Task: estimate the r²SCAN+rVV10 result for tetrakis(dimethylamido)zirconium adsorbed on OH-terminated amorphous SiO2 (4.1 OH nm⁻²) (1.45 nm² cell) (remark: one patch of a glass that a learned potential made; the slab has a lower form).
Answer: supercell dipole moment change due to adsorption, positive when the positive end points to the vacuum 0.68 e Å, zero-point vibrational energy correction to E_ads 0.09 eV and entropy change upon adsorption within the harmonic approximation, T = 250 °C, p = 1 bar -253 J/(mol K)